{"compound": "MoOCl4(ads) → MoCl4(ads) + O(ads) on Mo(110) at a Si precoverage of 10.7 nm⁻²", "system": "slab cell with a surface area of 1.12 nm²", "method": "harmonic transition-state theory on r2SCAN+rVV10//rev-vdW-DF2", "remark": "the same calculation in rev-vdW-DF2 missed its lab check on clean surfaces' barriers; the surface itself rearranges; an adsorbed state may be short-lived; it may split as it lands; a ligand has nearly left the adsorbed molecule; may be too fast, as any rise to the separated fragments isn't counted", "log10 of the forward rate constant in s⁻¹ at 200 °C": 8.6, "log10 of the forward rate constant in s⁻¹ at 300 °C": 9.2, "log10 of the forward rate constant in s⁻¹ at 400 °C": 9.7}
{"compound": "the reaction CH3OH* → CH3O* + H* on Ru(10-15)", "method": "harmonic transition-state theory on rev-vdW-DF2", "remark": "this method missed its lab check on barriers", "log10 of the forward rate constant in s⁻¹ at 200 °C": 10.6, "log10 of the forward rate constant in s⁻¹ at 300 °C": 11.0, "log10 of the forward rate constant in s⁻¹ at 400 °C": 11.3, "log10 of the reverse rate coefficient in s⁻¹ per surface site at 300 °C, for unit coverages of the reacting species": 3.0, "log10 of the reaction probability per incident gas molecule at 300 °C": 0.0}
{"compound": "reaction Rh(acac)3* + H* → Rh(acac)2* + Hacac* on Rh(111) precovered with 5.1 H per nm²", "system": "1.57 nm² cell, Hacac: acetylacetone (enol), acac: acetylacetonate", "method": "harmonic transition-state theory on r2SCAN+rVV10//rev-vdW-DF2", "remark": "the same calculation in rev-vdW-DF2 missed its lab check on clean surfaces' barriers; the energy of spin polarization is rev-vdW-DF2's; the barrier may be too low, as DFT didn't follow the whole path; DFT didn't follow the whole path; the slab's lower magnetic state isn't used; may be too fast, as any rise to the separated fragments isn't counted", "log10 of the forward reaction rate per site in s⁻¹ at unit coverages and 200 °C": -5.3, "log10 of the forward reaction rate per site in s⁻¹ at unit coverages and 300 °C": -2.0, "log10 of the forward reaction rate per site in s⁻¹ at unit coverages and 400 °C": 0.4}